We ran DFT-PBEsol on the (001) surface of NbCoGe (space group Pnma) (14.2 Å film) and found that its WF is 4.1 eV.
When the (110) surface of PdAg2GaF6 (space group P-1) (12.9 Å film) is calculated with r2SCAN+SOC (remark: doubtful: the cells may differ in a second way, such as a distortion that only some of them made, so their differences needn't come from the stated change), the WF is 6.2 eV.